First-principles data

- La2Pt2SbAs (C2/m, monoclinic): HSE06 (remark: doubtful: the cell and its end members may not have kept one structure) LaPtAs–LaPtSb mixing energy (P63/mmc endmembers as reference) 8.284 meV per atom
- Sr2RuGa (R3m, rhombohedral), at p = 3 GPa: HSEsol DOS within ~0.2 eV of EF 0.691 states/eV per atom, mean Fermi speed 4.278 10⁵ m/s
- SbAsP6 (R3, rhombohedral): PBEsol hole eff. mass (directional harmonic avg.) 0.382 mₑ, GH 17.13 GPa, E_Hill 44.92 GPa, elastic tensor component C11 72.43 GPa, elastic tensor component C12 37.06 GPa, elastic tensor component C13 29.56 GPa
- HfMoS4 (R3m, rhombohedral): r²SCAN+D3(BJ) lowest optical phonon frequency at Γ (imaginary shown as negative) 26.18 cm^-1